First-principles data

We ran r2SCAN+rVV10 on the ligand transfer F* + CCl4 → Cl* + CFCl3, which hands Cl to a top Al atom (originally bonded to 6 F) on α-AlF3(01-12) at its sixfold-coordinated site (lateral cell area of 1.92 nm²) and found that its zero-point correction to the adsorption energy before reaction is 0.03 eV and its zero-point correction to the reaction energy (from the separated reactants to the separated products) is 0.02 eV.

When Hf0.5Zr0.5O2 (Pca2₁) doped with Ce at 6.25% of the cation sublattice ((111) film, ε_xx = ε_yy = -3%, single SQS cell (Hf15Zr15Ce2O64)) is calculated with r2SCAN+rVV10 (remark: not checked against measurements), the mean static permittivity (at fixed strain) is 23.2, the static permittivity normal to the film (at fixed strain) is 25.0, the mean optical permittivity is 5.05, the static permittivity along the long axis a (at fixed strain) is 19.7, the static permittivity along b (at fixed strain) is 23.9 and the static permittivity along the polar axis c (at fixed strain) is 25.9.

When Al-substituted polar orthorhombic Hf0.5Zr0.5O2 with Al on 6.25% of cation sites and 1.56% of the O sites vacant to compensate it (σ = 0, single SQS configuration, Hf15Zr15Al2O63) is calculated with r2SCAN+rVV10 (remark: not checked against measurements), the lattice constant a is 5.240 Å, the lattice constant b is 5.019 Å and the lattice constant c is 5.052 Å.

When the etch step (*Si)2Ge(OH)2 + H2O(g) + H2O(g) → (*Si)Ge(OH)3 + *SiH + H2O(g) (H2O breaking the Ge-Si back bond, with a second H2O as the proton's relay; once the site has reacted with 1 H2O) on Si0.5Ge0.5(100)-(2×1), with one H on each dimer atom (at the Ge that starts bonded to O at 1.79, O at 1.81, Si at 2.40 and Si at 2.41 Å, whose 2.40 Å bond breaks, 1.22 nm² cell) is calculated with r2SCAN+rVV10 (remark: one random arrangement of the alloy), the length of the new Ge-O bond in the product is 1.79 Å and the length of the new Si-H bond in the product is 1.49 Å.